Calculated properties

## baddeleyite-type HfO₂, Al-Al pair (Al_Hf–Al_Hf)
DFT-r2SCAN results
association energy (Al_Hf⁰ + Al_Hf⁰ -> (Al_Hf-Al_Hf)⁰, positive if bound): 1.46 eV
association energy (Al_Hf⁻¹ + Al_Hf⁻¹ -> (Al_Hf-Al_Hf)⁻², positive if bound): -0.03 eV